First-principles data

copper ad-atom on a single freestanding sheet of 2H-phase WS₂ by HSE06 hybrid DFT (remark: such sites, shapes and spins missed their lab check) → net magnetic moment from spin at q = +1 0.0 Bohr magnetons, Cu–S bond length to the nearest neighbor (q = +1) 2.27 angstrom, height of the Cu atom above the outermost atomic plane (q = +1) 1.27 angstrom, net Bader charge of Cu in the +1 charge state 0.60 e, net magnetic moment from spin at q = 0 1 Bohr magnetons, Cu–S bond length to the nearest neighbor (q = 0) 2.34 angstrom
bare TiN (100) substrate, surface Ti atom (bonded to 5 N, and to C of the adsorbate; 0.1 Å below the adsorbate-free surface's top heavy atom; one of 2 alike) beside intact adsorbed CoCp(CO)2, coverage 0.86 × 10¹⁴ cm⁻² by r2SCAN ΔSCF on r2SCAN+rVV10 geometries (remark: its lab check passed, but had no case like this; partly dissociated, with a bond stretched by over 18%) → Ti 2p3/2 relative binding energy (substrate line set to zero) 0.13 eV, initial-state Ti 2p3/2 chemical shift referenced to the substrate signal 0.17 eV, final-state relaxation term in BE(Ti 2p3/2) − BE(substrate Ti 2p3/2) -0.04 eV
surface step NH₃* + Cl* → NH₂* + HCl* on the (211) face of rhodium by harmonic transition-state theory on RPBE//rev-vdW-DF2 (remark: only an estimate, as no saddle converged; a reactant or product has no intact minimum) → log10 of the forward reaction rate per site in s⁻¹ at unit coverages and 200 °C -8.0, log10 of the forward reaction rate per site in s⁻¹ at unit coverages and 300 °C -4.5, log10 of the forward reaction rate per site in s⁻¹ at unit coverages and 400 °C -2.1
hexagonal Mg (P6₃/mmc, No. 194), CTB on (101̄2) by RPBE on r2SCAN geometries (remark: not checked against measurements) → planar fault energy 120 mJ/m²
Cl–Tl pair (neutral atoms, isolated), lowest state found, head-on (180° c.m. scattering), c.m. energies by scalar-relativistic ωB97M-V (remark: not checked against measurements; lacks spin-orbit coupling, which matters here) → r_min(E = 1 eV) 1.829 angstrom, r_min(E = 3 eV) 1.760 angstrom, r_min(E = 10 eV) 1.607 angstrom, r_min(E = 30 eV) 1.390 angstrom, r_min(E = 100 eV) 1.106 angstrom
an isolated pair of neutral Na and K atoms, lowest electronic state found, relative to the separate atoms by scalar-relativistic r2SCAN (remark: not checked against measurements) → interaction energy at a separation of 0.9 Å 85.30 eV, interaction energy at a separation of 1 Å 60.82 eV, interaction energy at a separation of 1.1 Å 43.46 eV, interaction energy at a separation of 1.2 Å 30.59 eV, interaction energy at a separation of 1.3 Å 21.23 eV, interaction energy at a separation of 1.4 Å 14.65 eV
reaction Pt(Cp)* → Pt* + (Cp)* on Si-terminated PtSi(011) (axes b < a < c) by RPBE//rev-vdW-DF2 (remark: the saddle has no imaginary mode on a rigid slab; the top lies below the separated reactants or products) → transition-state energy relative to the adsorbed reactant 0.30 eV
amorphous 2:1:1 indium-gallium-zinc oxide, O vacancy holding one H (charge 0; as H on metal; the missing O was bonded to 3 In and 1 Zn; nearest metals Ga at 1.7 Å, In at 1.8 Å, In at 2.3 Å, Zn at 2.9 Å and In at 3.6 Å) by LAK on r2SCAN geometries (remark: not checked against measurements; a learned potential made the glass; this form is never the stable one in HSE06) → standard deviation of the complete electron paramagnetic resonance line shape from hyperfine coupling to indium, gallium and hydrogen nuclei 111.4 mT, standard deviation of the full EPR spectrum due to In, Ga and H hyperfine splittings excluding the largest-contributing nucleus 50.0 mT, fractional spin participation ratio in a supercell of approximately 170 atoms 0.039
O⁺ fragment ion production via e⁻ + IrOI → IrI + O⁺ + 2e⁻ in the gas phase by PBE0-D3(BJ)//ωB97X-D3(BJ) (remark: not checked against measurements; a ground state's spin is unsure) → thermochemical threshold at 0 K 18.61 eV
amorphous SiO₂ with 1.4 free OH per nm², ligand transfer O* + Hhfac → O-H* + hfac*, which hands hfac to a top Si atom (originally bonded to 4 O), 1.45 nm² surface cell by rev-vdW-DF2//r2SCAN+rVV10 (remark: not checked against measurements; a higher saddle may lie on the way; one patch of a glass that a learned potential made; the barrier may be largely the molecule's release from another site; the site is in a strained three-membered ring; the surface is metastable, as it has a lower form) → reaction barrier with respect to the adsorbed reactant 0.99 eV, E_TS − E_separated reactants 0.13 eV, overall activation energy, taken as the largest climb from any state to a later one 0.99 eV
dissociation of adsorbed CHC into adsorbed C2 and H on Ru(101̄5) by rev-vdW-DF2 (remark: not checked against measurements) → ΔE_rxn (species adsorbed separately) -0.01 eV
thermal ALD of NbSi₂ on Si-terminated NbSi₂(101̄2) using Nb(N(CH₃)₂)5 followed by SiHCl₃ and then H₂, doses: 10 Pa for 2 s then 100 Pa for 10 s then 100 Pa for 10 s, with 5 s purges by a mean-field microkinetic model on optB88-vdW//rev-vdW-DF2 (worse than guessing on published processes) (remark: this model missed its lab check; growth from the precursor alone may be false; the model has no sink for the precursor's carbon, so any that stays limits growth; saturation is unsure, as dense layers rebuild the surface; etching, with solid C favoured; that may be false, as this functional puts deposition too far uphill; the amount may depend on the film's assumed reach; the precursor alone deposits more if its residues can form a compound; etching may be this functional's error) → net GPC (Nb, 400 °C) -2.5 atoms/nm², net GPC (Si, 400 °C) -5.0 atoms/nm²